Computed values

decomposition of surface-bound CH<sub>3</sub>CH(CH<sub>3</sub>)OH to surface-bound CH<sub>3</sub>CH(CH<sub>3</sub>)O and H on Ir(111) with 2.9 coadsorbed CH<sub>2</sub>CHCH<sub>2</sub> per nm², A = 1.03 nm² / harmonic transition-state theory on RPBE//rev-vdW-DF2 (remark: the layer rearranges into a higher form than its reference, and a lower one may exist; may be too fast, as any rise to the separated fragments isn't counted; the reactant is unbound in this method, so this means little) / log10 of the forward rate coefficient in s⁻¹ at 200 °C 7.5 / log10 of the forward rate coefficient in s⁻¹ at 300 °C 8.4 / log10 of the forward rate coefficient in s⁻¹ at 400 °C 9.0
bond-breaking step HCHO* → CH<sub>2</sub>* + O* on fluorine-precovered rhodium (111), 11.9 F nm⁻², A = 1.01 nm² / harmonic transition-state theory on optB88-vdW//rev-vdW-DF2 (remark: the same calculation in rev-vdW-DF2 missed its lab check on clean surfaces' barriers; the barrier may be too high, as the path starts above the reactants' lowest state; the layer rearranges into a higher form than its reference, and a lower one may exist) / log10 of the forward rate coefficient in s⁻¹ at 200 °C -21.2 / log10 of the forward rate coefficient in s⁻¹ at 300 °C -15.4 / log10 of the forward rate coefficient in s⁻¹ at 400 °C -11.3 / log10(k<sub>rev</sub>/s⁻¹) at 300 °C, per site at unit coverages -4.4 / log10 of the probability of reaction per impinging gas molecule at 300 °C, provided the layer does not block it -21.5